DFT-PBEsol run on Sn3S5Se [P3m1], in the unit cell of V3S5Se finished: mean density of states in a window of roughly ±0.2 eV centred on EF = 0.367 states/eV per atom